Simulation summary

r2SCAN+rVV10 run on monoclinic HfZrO4(001)/cubic Nb(100) junction (remark: an idealized interface; this method failed its lab check) finished: frozen-ion A/C of the interface = -2.1 m²/F, clamped-ion EOT penalty = -0.7 Å
r2SCAN+rVV10 run on P42/nmc ZrO2(101) on monolayer HfS2 (remark: an idealized interface; this method failed its lab check) finished: frozen-ion A/C of the interface = 6.6 m²/F, clamped-ion EOT penalty = 2.3 Å
r2SCAN+rVV10 run on hexagonal Si3N4(0001)/cubic Pd(111) junction (remark: an idealized interface; this method failed its lab check) finished: frozen-ion A/C of the interface = -2.4 m²/F, clamped-ion EOT penalty = -0.8 Å
r2SCAN+rVV10 run on cubic CaF2(110)/cubic FeCo(110) junction (remark: an idealized interface; this method failed its lab check) finished: frozen-ion A/C of the interface = 0.5 m²/F, clamped-ion EOT penalty = 0.2 Å